Simulation summary

Hg2ZnSTe2 [I-4m2] by Stillinger-Weber (force field) -> atomic volume 29 A^3/atom
CuLaZr [Cmcm], (001) surface, 7.4 Å film by BLYP -> density of states N(E) averaged over approximately EF ± 0.2 eV 1.404 states/eV per atom
NbPt₅V₄ [P4/mmm], (101) surface, 10.7 Å film by MACE-MPA-0 (machine-learned potential) -> surface energy per unit area 2.3 J/m2
CuC₄N₂H₄Cl₂, neutral C-on-N antisite in a sheet, 26-atom cell by WC -> total spin moment ms of the cell 1 Bohr magnetons, maximum spin magnetic moment on a single atom 0.514 Bohr magnetons
CuKO₂, (100)-oriented film, about 9 Å thick, with Na for the outermost K by r2SCAN -> calculated VBM–CBM gap 0.6 eV
Ru₂Si, (010)-oriented film, about 8 Å thick by vdW-DF2 -> calculated VBM–CBM gap 0.0 eV
RuSn4 [Ccce] by r2SCAN -> cell length a 6.287 Å, lattice parameter b 12.11 Å, unit cell dimension c 6.290 Å, volumetric mass density 7.985 g/cm^3, avg. NN distance rNN 2.727 Å, minimum atomic pair distance r_min 2.727 Å
GaMg₄Zn, (110)-oriented film, about 12 Å thick, with Si for the outermost Ga by r2SCAN (remark: doubtful) -> density of states N(E) averaged over approximately EF ± 0.2 eV 0.311 states/eV per atom
Bi3AsS6 [Cmc21], Sb substituting for S (next to 1 As and 3 Bi), 1 in 24 by r2SCAN+D3(BJ)-ATM -> substitutional energy 1.9 eV
Ca₅Ir₃O₁₂ [P6̄2m], Ir-site Mn, 1 in 6 by r2SCAN+rVV10 (remark: doubtful: the cells may be in different spin or electronic states, so their differences needn't come from the stated change) -> density of states N(E) averaged over approximately EF ± 0.4 eV 0.275 states/eV per atom
Ga₇Ni₃ [Im3̄m], Ni-site Pt, 1 in 12 by PBEsol -> density of states N(E) averaged over approximately EF ± 0.4 eV 0.260 states/eV per atom
Zr2TaMoC4 [R3m], (11-20) surface, 8.0 Å film by HISS (remark: doubtful: it includes the strain energy of another functional's geometry) -> surface energy per unit area 3.2 J/m2
ordered Na₀.₇₅Li₀.₂₅I [Cmmm], Na-site Pb (site 2 of 2), 1 in 12 by r2SCANh -> calculated maximum bandgap in the neighbourhood of the Fermi energy 3.038 eV, calculated energy separation between the highest filled and lowest empty states 1.375 eV, total spin moment ms of the cell 1 Bohr magnetons, maximum spin magnetic moment on a single atom 0.468 Bohr magnetons
TiMoN2 [P-3m1], (10-10) surface, 7.4 Å film by r2SCAN -> density of states N(E) averaged over approximately EF ± 0.2 eV 0.567 states/eV per atom
HfPt₂S₁₀Sn₂ [P3m1] by r2SCAN+rVV10 -> cell length a 3.607 Å, unit cell dimension c 28.08 Å
La3ScO [R-3m] by HSE06 -> density of states N(E) averaged over approximately EF ± 0.4 eV 0.758 states/eV per atom
ordered Sn₀.₅Ge₀.₅PtO₄ [Immm] by BEEF-vdW -> highest Γ-point phonon frequency of the simulation cell 743.4 cm^-1
K3Au3As2 [R-3m] by PBEsol -> atomic volume 27 A^3/atom
Al₄Fe₅Si [P4/mmm] by LDA+SOC -> net spin moment 0.2 Bohr magnetons per atom
Al₆NbTi₅ [Immm] by r2SCAN -> cell length a 3.968 Å, lattice parameter b 8.173 Å, unit cell dimension c 11.94 Å
AlC₄Ti₈ [I4/m] by HSE06 -> density of states N(E) averaged over approximately EF ± 0.4 eV 0.415 states/eV per atom
ordered In₀.₅Ga₁.₅NAs [P3m1], neutral In monovacancy, 32-atom cell by rMS-RPBEl -> maximum spin magnetic moment on a single atom 0.093 Bohr magnetons
alpha-rhombohedral B, substitutional Be dopant (6-fold site), 2.08% Be by PBE0 -> total spin moment ms of the cell 1 Bohr magnetons, maximum spin magnetic moment on a single atom 0.252 Bohr magnetons
ThSi2-type Si₂Y [I4₁/amd], Y-site Ta, 25% Ta by SCAN+rVV10 -> density of states N(E) averaged over approximately EF ± 0.4 eV 0.344 states/eV per atom